DFT results

SrSbAsO<sub>6</sub> (11-20) (space group P312), 5.1 Å thick
functional: PBEsol+D3(BJ)
remark: doubtful: it includes the strain energy of another functional's geometry
surface energy per unit area: 1.17 J/m²

ordered Mg<sub>0.25</sub>Zn<sub>0.75</sub>Se<sub>0.75</sub>Te<sub>0.25</sub> (11-20) (space group R3m), 10.3 Å thick
functional: optB86b-vdW
remark: doubtful: it includes the strain energy of another functional's geometry
surface energy per unit area: 0.47 J/m²

Nb<sub>2</sub>Cu<sub>3</sub>Al (10-10) (space group P6<sub>3</sub>/mmc), 8.5 Å thick
functional: r2SCAN
electron work function: 3.96 eV

gallium(II) oxide (001) (space group P4<sub>1</sub>2<sub>1</sub>2), 11.2 Å thick
functional: HSE06
calculated band gap: 0.00 eV